First-principles data

[r2SCAN+rVV10] Nb2AlC(0001)/TaIr3(111) stack: work of separation W_sep = 5.70 J/m², shortest film–substrate distance = 2.52 Å, junction contact potential = -0.67 eV
[r2SCAN+rVV10] AlInAs2(100) [zincblende (110)]/LaCuOS(102) stack: work of separation W_sep = 1.10 J/m², shortest film–substrate distance = 1.79 Å, interface dipole = 1.25 eV